Computed values

formula & case & theory & remark & result \\
\hline
an isolated pair of neutral Ag and Cs atoms & lowest electronic state found, relative to the separate atoms & scalar-relativistic LDA & not checked against measurements & E$_{int}$ at R = 0.8 Å 710.9 eV; E$_{int}$ at R = 0.9 Å 450.1 eV; E$_{int}$ at R = 1 Å 282.7 eV; E$_{int}$ at R = 1.1 Å 178.4 eV; E$_{int}$ at R = 1.2 Å 113.9 eV; E$_{int}$ at R = 1.3 Å 73.66 eV \\
gaseous GaHBr2 & name: dibromohydridogallium & binary-encounter-Bethe (BEB) theory on Hartree-Fock orbitals with an ωB97M-V threshold & not checked against measurements & total electron ionization cross section at 12 eV 0.304 Å²; total electron ionization cross section at 15 eV 2.10 Å²; total electron ionization cross section at 20 eV 4.97 Å²; total electron ionization cross section at 30 eV 8.32 Å²; total electron ionization cross section at 50 eV 10.7 Å²; total electron ionization cross section at 70 eV 10.9 Å² \\
a free-standing (001) film of 6 cation layers cut from non-polar orthorhombic (Pbcn) Hf0.5Zr0.5O2 & indexed on a 5.0 × 5.7 × 5.2 Å cell, Hf and Zr in alternate planes, with 1 H2O taken up on each face per 28 Å² cell & r²SCAN+rVV10 & not checked against measurements; sensitive to the arrangement of H; the k-mesh can miss a band edge & depth of the bulk conduction band minimum below the mean vacuum level of the two faces 1.54 eV \\
single H substituting for one O in amorphous In–Zn oxide of composition In:Zn = 1:5 & q = -1, d(H–Zn) = 1.70 Å, d(H–In) = 2.08 Å, d$_{min}$(H···O) = 2.86 Å & r²SCAN & a learned potential made the glass; this method's wavenumbers just missed their lab check & highest hydrogen mode frequency, harmonic 1336 1/cm; Bader charge of the hydrogen atom -0.50 e \\